Crystal & Space group & Functional & K_0 [GPa] \\
\hline
PtNi2Si & I4/mcm & GGA-PBEsol & 238 \\